Computed values

When Ga7AlN8 in Cm (uniaxial strain ∥ [010]: -1.5%) is calculated with DFT (PBE), the maximum first-shell bond length around nitrogen is 1.979 Å and the strain averaged over the two transverse directions is 0.345 %.